## tetragonal TiAgZnIn intermetallic (P4mm, No. 99), Cd_In, substitution level 1/8
WC results
electronic density of states near the Fermi level (within about 0.4 eV): 0.615 states/eV per atom

## monoclinic MnFe6Co7 intermetallic (P2/m, No. 10)
DFT-LDA results
electronic density of states near the Fermi level (within about 0.4 eV): 0.968 states/eV per atom
DOS spin polarization near E_F: -46.05 %
maximum local spin moment: 2.650 Bohr magnetons